formula; space group; system; functional; remark; result
TiC; Fm-3m; randomly placed C vacancies, 2.9 per 100 lattice sites, or 6% of the C sites; GGA-PBEsol; -; density of states at the Fermi level 0.17 states/(eV atom)
iridium; Fm-3m; suspended 1.23 nm diameter [100]-oriented nanowire, periodic cell containing 32 atoms; PBEsol + non-self-consistent spin-orbit coupling on rescaled r2SCAN geometries; -; density of states at the Fermi level 1.39 states/(eV atom)
tantalum; Im-3m; freestanding 2.98 nm thick membrane with (100) surface orientation, made, thickness of 18 atomic planes; PBEsol + non-self-consistent spin-orbit coupling on rescaled r2SCAN geometries; -; density of states at the Fermi level 1.09 states/(eV atom)
IrAl; Pm-3m; freestanding 1.06 nm thick membrane with (110) surface orientation, made, 5 atomic layers thick, top surface covered by an ordered fluorine overlayer at 7.9 atoms nm⁻²; r2SCAN meta-GGA; -; density of states at the Fermi level (per atom of the conductor) 0.264 states/(eV atom)
tungsten carbide; P-6m2; randomly distributed H_C substitutional defects, 5.9 defects per 100 lattice sites, i.e. 12% of the C sublattice; LDA on PBEsol geometries; -; density of states at the Fermi level 0.27 states/(eV atom)
PtAl; P2₁3; suspended 0.42 nm diameter [111]-oriented nanowire, 8-atom Al₄Pt₄ repeat unit; PBEsol on rescaled r2SCAN geometries; partly reconstructed from the ideal cut; density of states at the Fermi level (broadened, with the Fermi level inside its gap) 0.0018 states/(eV atom)
rhodium; Fm-3m; freestanding 0.66 nm thick membrane with (111) surface orientation, made, 3 atomic layers thick, top surface covered by an ordered chlorine overlayer at 8 atoms nm⁻²; r2SCAN meta-GGA; -; density of states at the Fermi level (per atom of the conductor) 1.45 states/(eV atom)
Al₃Li; Pm-3m; randomly distributed Al_Li substitutional defects, 5.8 defects per 100 lattice sites, i.e. 23% of the Li sublattice; r2SCAN on PBEsol geometries; -; density of states at the Fermi level 0.34 states/(eV atom)
copper dialuminide; I4/mcm; freestanding 0.99 nm thick membrane with (110) surface orientation, made, 9-atomic-layer slab with two Al-terminated surfaces, each cleaved 1.35 Å above the underlying Al layer, top side carrying an ordered F adlayer of 4.9 × 10¹⁴ atoms/cm²; PBEsol on rescaled r2SCAN geometries; -; density of states at the Fermi level (per atom of the conductor) 0.359 states/(eV atom)
Cu; Fm-3m; randomly placed interstitial O atoms, 5.8 per 100 lattice sites; r2SCAN on PBEsol geometries; -; density of states at the Fermi level 0.29 states/(eV atom)
platinum silicide; Pnma; suspended 0.44 nm diameter [001]-oriented nanowire, 6-atom Pt₃Si₃ repeat unit; PBEsol on rescaled r2SCAN geometries; partly reconstructed from the ideal cut; density of states at the Fermi level (broadened, with the Fermi level inside its gap) 0.0008 states/(eV atom)
NiSi2; Fm-3m; free-standing 1.79 nm thick (100) film, 13 atomic layers, both faces Si-terminated; r2SCAN meta-GGA; -; density of states at the Fermi level 0.300 states/(eV atom)
cobalt; P6₃/mmc; H atoms randomly occupying interstitial sites, concentration of 12.0 per 100 lattice sites, magnetic moments initialized parallel; GGA-PBEsol; -; density of states at the Fermi level 0.75 states/(eV atom)
tantalum disilicide; P6₂22; random distribution of tantalum vacancies, 12.2 defects per 100 lattice sites, i.e. 37% of the Ta sublattice; r2SCAN on PBEsol geometries; -; density of states at the Fermi level 0.32 states/(eV atom)
ruthenium monosilicide; Pm-3m; chemical (antisite) disorder, S_LRO = 0.51, versus 1 for the ordered crystal and 0 for random site occupancy; r2SCAN on PBEsol geometries; "the lattice partly rebuilt itself on relaxing; a cell changed shape, which a film might not allow"; "density of states at the Fermi level 0.40 states/(eV atom); energy above the perfect crystal 0.318 eV/atom"
CoAl; Pm-3m; free-standing 0.8 nm thick (110) film, 4 atomic layers, with 8.9 O atoms/nm² adsorbed in an ordered layer on the top face; GGA-PBEsol; -; density of states at the Fermi level (per atom of the conductor) 0.764 states/(eV atom)
ruthenium; P6₃/mmc; suspended 0.62 nm diameter [2-1-10]-oriented nanowire, periodic cell containing 6 atoms; RPBE on rescaled r2SCAN geometries; functionals differ widely on its moments; density of states at the Fermi level 1.48 states/(eV atom)
titanium disilicide; Cmcm; O atoms randomly occupying interstitial sites, concentration of 3.0 per 100 host sites; r2SCAN on PBEsol geometries; -; density of states at the Fermi level 0.28 states/(eV atom)
titanium nitride; Fm-3m; freestanding 0.61 nm thick membrane with (111) surface orientation, made, 5 atomic layers, symmetric Ti termination; r2SCAN meta-GGA; magnetic here, unlike the bulk, perhaps spuriously; density of states at the Fermi level 0.493 states/(eV atom)
amorphous WSi2; -; melt-quenched; r2SCAN on PBEsol geometries; "not fully relaxed; a learned potential made the glass"; "density of states at the Fermi level 0.34 states/(eV atom); energy above the I4/mmm crystal 0.478 eV/atom"
cobalt disilicide; Fm-3m; randomly distributed C_Si substitutional defects, 12.1 defects per 100 lattice sites, i.e. 18% of the Si sublattice; LDA on PBEsol geometries; "the lattice partly rebuilt itself on relaxing; not fully relaxed"; density of states at the Fermi level 0.30 states/(eV atom)
tantalum nitride; P-6m2; random distribution of tantalum vacancies, 2.9 defects per 100 lattice sites, i.e. 6% of the Ta sublattice; LDA on PBEsol geometries; -; density of states at the Fermi level 0.17 states/(eV atom)
ruthenium aluminide; Pm-3m; freestanding 0.63 nm thick membrane with (110) surface orientation, made, 3 atomic layers thick, top surface covered by an ordered hydrogen overlayer at 7.9 atoms nm⁻²; PBEsol on rescaled r2SCAN geometries; functionals differ widely on its moments; density of states at the Fermi level (per atom of the conductor) 0.927 states/(eV atom)
amorphous phase of Ir₈₀P₂₀; -; formed by rapid cooling of the melt; r2SCAN on PBEsol geometries; a learned potential made the glass; density of states at the Fermi level 0.76 states/(eV atom)